According to DFT-PBE, HfW3Al2C2 (P3m1) has an electronic DOS in a window of about ±0.4 eV centered on the Fermi energy of 0.426 states/eV per atom.